When Ag substituting for Ni at the Σ3 (112)[1-10] symmetric tilt grain boundary in CsCl-type NiAl (1.24 solute atoms per nm²) is calculated with DFT (PBEsol) (remark: not checked against measurements), the segregation energy from the same sort of site in bulk NiAl (negative if bound) (most stable site) is -0.32 eV.